Computed values

Task: estimate the r²SCAN result for an In atom (with a share of the trapped electrons; neighbours O at 2.15, 2.15, 2.22, 2.23 and 2.50 Å; nearest metal In at 2.98 Å; 2.0 Å from the defect) at an O vacancy with one H 4.1 Å away (charge -1; as H on metal; the missing O was bonded to 2 Ga and 1 Zn; the metals nearest to the vacant site are In at 2.0 Å, In at 2.1 Å, In at 2.4 Å, Ga at 2.8 Å and Ga at 3.5 Å) in am-InGaZnO$_4$ (remark: such values missed their lab check, which had only other elements; a learned potential made the glass; it may ionize in a larger cell; metals trap two of the electrons, and in HSE06 such forms are almost never as stable as charge +1).
Answer: quadrupole coupling C_Q of ¹¹⁵In 159 MHz and field-gradient asymmetry η 0.67

Q: What does r²SCAN give for an O atom (bonded to 2 In and 2 Ga; to 2 In and 1 Ga without the defect; 3.21 Å from the defect) at an O vacancy (charge 0; the missing O was bonded to 2 In and 1 Ga; nearest metals In at 1.7 Å, In at 1.9 Å, Ga at 2.6 Å, Ga at 3.1 Å and Ga at 3.4 Å) in amorphous In-Ga-Zn oxide (In:Ga:Zn = 3:2:1) (remark: such values missed their lab check; a learned potential made the glass)?
A: The quadrupole coupling C_Q of ¹⁷O is -2.88 MHz and the field-gradient asymmetry η is 0.68.

Q: What does LC-ωPBE-D3(BJ)/SMD//B3LYP-D4 give for the aqueous cleavage of the Ge-Ge bond of Ge(OGeH3)(GeH3)2-GeH3 (a cluster model of germanium under its native oxide) by water (3 further explicit waters, in pure water, associative path) (remark: this method missed its lab check; ωB97M-V's barriers for Ge and SiGe are far above those from measured etch rates)?
A: The Gibbs energy barrier at 25 °C (largest rise from the reactants or any minimum reached first) is 155.8 kJ/mol and the log10 of the Eyring rate per bond in s⁻¹ (25 °C, in pure water) is -14.5.

Q: What does PBEsol ΔSCF on r2SCAN+rVV10 geometries give for a surface Pt atom (bonded to H and 9 Pt; 0.1 Å above the adsorbate-free surface's top heavy atom; one of 2 alike) beside reacted dicobalt hexacarbonyl tert-butylacetylene (split into C12H9Co2O6 (on Pt) and H (on Pt)) on clean Pt(111) surface (adsorption density 0.94 nm⁻²) (remark: its lab check passed, but had no case like this; other products may be lower)?
A: The core-level Pt 4f7/2 binding energy (from the Fermi level, calibrated to one measured line) is 70.88 eV and the core-level Pt 4f7/2 binding-energy shift (relative to the substrate's own line) is -0.19 eV.

Task: estimate the r²SCAN result for the 11 non-hydroxyl O atoms (those within 4 Å of the defect) at interstitial H (charge -1; as a hydroxyl; nearest metals Zn at 2.5 Å, Zn at 2.7 Å, In at 2.8 Å, In at 2.8 Å and In at 2.9 Å) in amorphous indium zinc oxide with an atomic In:Zn ratio of 5:1 (remark: not checked against measurements; a learned potential made the glass; it may ionize in a larger cell; metals trap two of the electrons, and in HSE06 such forms are almost never as stable as charge +1; without the cell's charged background, about 0.2 eV higher per unit of positive charge).
Answer: mean initial-state O 1s binding-energy shift (relative to the same atoms without the defect) 0.03 eV

Q: What does r2SCAN+rVV10 give for Pca2₁ ZrO$_2$ with 6.25% Y on cation sites and 3.12% Cl on anion sites (unstressed, disorder represented by a single Zr$_{30}$Y$_2$O$_{62}$Cl$_2$ quasirandom cell) (remark: not checked against measurements)?
A: The Hill bulk modulus is 192 GPa and the Hill shear modulus is 100 GPa.

Q: What does LAK on r2SCAN geometries give for an O atom (bonded to 3 Ga; 2.69 Å from the defect) at interstitial H (charge -1; as H on metal; nearest metals Ga at 1.6 Å, Ga at 1.8 Å, Ga at 2.9 Å, Ga at 3.1 Å and In at 3.2 Å) in amorphous indium gallium oxide with an atomic In:Ga ratio of 1:2 (remark: such values missed their lab check; a learned potential made the glass; usually not the lowest form at this charge; includes a lasting rearrangement of the glass)?
A: The quadrupole coupling C_Q of ¹⁷O is 5.67 MHz.

Task: estimate the r2SCAN ΔSCF on r2SCAN+rVV10 geometries result for an Ir atom (in a molecule with no bond to the surface; bonded to 9 C) of intact adsorbed (1,5-cyclooctadiene)(ethylcyclopentadienyl)iridium on (101) surface of α-cristobalite SiO$_2$ with a single-silanol density of 4.9 nm⁻² (adsorption density 0.61 nm⁻²) (remark: its lab check passed, but had no case like this; its calibration, in a metal, may not carry over; less sure for a transition metal in a compound).
Answer: core-level Ir 4f7/2 binding energy (from the vacuum level of the adsorbate-free surface, calibrated to one measured line) 66.78 eV

Q: What does HSE give for N-site C adjacent to N-site C in 2H-AlN (charge +1, spin 1/2, about Cs symmetry, nucleus: Al with 3 N at 1.86 to 1.91 Å and 1 C at 2.16 Å, 2.16 Å from the atom with the most spin, mean of 2 alike) (remark: this charge is never the stable one)?
A: The quadrupole coupling eQVzz/h of ²⁷Al is 8.18 MHz, the field-gradient asymmetry η is 0.73, the net spin on the atom (in its Voronoi cell) is 0.055 electrons, the net s spin on the atom (in its PAW sphere) is 0.008 electrons, the net p spin on the atom (in its PAW sphere) is 0.020 electrons and the net d spin on the atom (in its PAW sphere) is 0.006 electrons.

Q: What does LC-ωPBE-D3(BJ)/SMD//B3LYP-D4 give for the H$_3$PO$_4$-assisted hydrolysis of the Si–H bond in SiH$_3$-H in aqueous solution (explicit solvation by 3 extra waters, 1 molar etchant, direct channel, not via an adduct) (remark: this method missed its lab check)?
A: The Gibbs energy of the reactant complex relative to the separated reactants (25 °C) is 26.0 kJ/mol, the Gibbs energy of the transition state relative to the separated reactants (Si-O forms, Si-H breaks and 4 H transfers, 25 °C) is 125.9 kJ/mol and the Gibbs energy of the product complex relative to the separated reactants (25 °C) is -30.0 kJ/mol.

Q: What does PBEsol on HSE06 geometries give for an As vacancy defect adjacent to Ga-site Si in zinc-blende GaAs (F$\bar{4}$3m) (charge +1, spin 1/2, about Cs symmetry, nucleus: As with 1 Si at 2.39 Å and 3 Ga at 2.48 to 2.49 Å, 2.39 Å from the atom with the most spin, mean of 2 alike) (remark: this charge is never the stable one; the isotropic part lacks core polarization; in a test radical the isotropic part was over 25% off the all-electron value)?
A: The isotropic ⁷⁵As hyperfine coupling a is 44.9 MHz and the axial ⁷⁵As hyperfine coupling b (A∥ = a + 2b) is 16.9 MHz.

Q: What does r²SCAN give for a Zn atom (bonded to 4 O; 2.37 Å from the defect) at interstitial H (charge +1; as a hydroxyl; nearest metals Zn at 2.3 Å, Zn at 2.4 Å, Zn at 2.5 Å, In at 2.6 Å and Zn at 2.7 Å) in amorphous indium zinc oxide with an atomic In:Zn ratio of 1:2 (remark: not checked against measurements; a learned potential made the glass; includes a lasting rearrangement of the glass; without the cell's charged background, about 0.2 eV higher per unit of positive charge; with the core hole its sign may differ)?
A: The initial-state Zn 1s binding-energy shift (relative to its element's mean in the defect-free film) is 0.14 eV and the initial-state Zn 1s binding-energy shift (relative to the same atom without the defect) is -0.13 eV.